1. Al3PdCa3Ge2 in P31m, trigonal, point defect Ga_Ge, 1/6 substitution: vdW-DF-cx (remark: doubtful: it includes the strain energy of another functional's geometry) substitution energy 0.70 eV
2. fergusonite YNbO4 in C2/c, Na substituting for Nb, 1 in 4: AM05 (remark: doubtful: it includes the strain energy of another functional's geometry) substitution energy 11.97 eV
3. MgNi4O8 in R-3m, Se substituting for O (3-fold site), 1 in 16: WC (remark: not the ground state; doubtful: it includes the strain energy of another functional's geometry) substitution energy 1.35 eV
4. NaGeSbO5 in C2/c, monoclinic, point defect Sn_Ge, 1/6 substitution: PET-OMat-S (machine-learned potential) substitution energy 1.11 eV
5. PdSr2 in I4/mmm, tetragonal, point defect Au_Pd, 1/9 substitution: r²SCAN+SOC (remark: doubtful: it includes the strain energy of another functional's geometry) substitution energy -0.45 eV
6. wurtz-stannite CdAg2SiS4, point defect Bi_Cd, 1/4 substitution: GGA-PBEsol substitution energy 1.83 eV
7. LaY2Pd9 in P4/mmm, Cu substituting for Pd (site 2 of 4), 1 in 18: HSE06 hybrid DFT (remark: doubtful: it includes the strain energy of another functional's geometry) substitution energy 0.71 eV
8. Ga2V3C in P4_132, cubic, point defect Si_Ga, 1/8 substitution: r2SCAN meta-GGA substitution energy 0.02 eV
9. Cd3PbSe2Te2 in Cm, monoclinic, point defect Bi_Te (next to 4 Cd), 1/8 substitution: r²SCAN+rVV10 substitution energy 1.81 eV
10. LaZnIn in P31m, Ga substituting for Zn (next to 3 In and 6 La), 1 in 9: PET-OMAD-S (machine-learned potential) substitution energy -0.50 eV
11. Hg3CdSe3Te in R3m, rhombohedral, point defect Bi_Hg, 1/12 substitution: HSE06 hybrid DFT (remark: doubtful) substitution energy 1.20 eV
12. Nb5Se4 in I4/m, tetragonal, point defect Ga_Nb (7-fold site), 1/15 substitution: SCAN+rVV10 (remark: doubtful: it includes the strain energy of another functional's geometry) substitution energy 1.84 eV